First-principles data

Q: What does r²SCAN+rVV10 give for orthorhombic BaSrMnTe₃ [Pnma]?
A: The volume is 34.6 Å³/atom.

Task: estimate the r²SCAN+rVV10 result for hexagonal CsRbY₂Se₄ [P6̄m2].
Answer: volume 31.0 Å³/atom